DFT results

Ag_6 on F-terminated TiN(111), F filling every site of the next N layer, lowest form found, unreacted with the surface
functional: DFT-PBEsol
remark: the same calculation in r2SCAN+rVV10 missed its lab check; a larger cell may hold a lower, longer shape; an idealized termination
energy released per atom when isolated adatoms aggregate into the cluster (positive if exothermic): 1.63 eV
energy per atom relative to the bulk metal: 1.42 eV
binding energy per atom relative to free atoms (positive = bound): 1.67 eV
E_frag (4 + 2 atoms, fragments adsorbed): 2.41 eV
E_frag (3 + 3 atoms, fragments adsorbed): 3.10 eV

Ni_5 on clean β-Mo2N(001), lowest form found, unreacted with the surface
functional: RPBE
remark: the same calculation in r2SCAN+rVV10 missed its lab check; the flat form isn't level
energy released per atom when isolated adatoms aggregate into the cluster (positive if exothermic): 0.11 eV
single-atom removal energy, referenced to an isolated adatom on the surface: 0.02 eV
energy per atom relative to the bulk metal: 0.50 eV
binding energy per atom relative to free atoms (positive = bound): 3.64 eV